Q: What does DFT-r2SCAN give for Hf5NiSb3 [P63/mcm]?
A: The mean Bader effective charge Q_B of Hf is 1.21 e, the mean Bader effective charge Q_B of Ni is -1.43 e and the mean Bader effective charge Q_B of Sb is -1.54 e.

Task: estimate the DFT-r2SCAN result for ScZr9O20 [P1].
Answer: mean Bader effective charge Q_B of Sc 2.14 e, mean Bader effective charge Q_B of Zr 2.70 e and mean Bader effective charge Q_B of O -1.32 e

Task: estimate the DFT-r2SCAN result for Fr2RbZrOF5 [I4mm].
Answer: mean Bader effective charge Q_B of Fr 0.93 e, mean Bader effective charge Q_B of Rb 0.89 e, mean Bader effective charge Q_B of Zr 2.71 e, mean Bader effective charge Q_B of O -1.30 e and mean Bader effective charge Q_B of F -0.83 e

Q: What does DFT-r2SCAN give for ScIr5 [Cmmm, orthorhombic]?
A: The mean Bader effective charge Q_B of Sc is 1.64 e and the mean Bader effective charge Q_B of Ir is -0.33 e.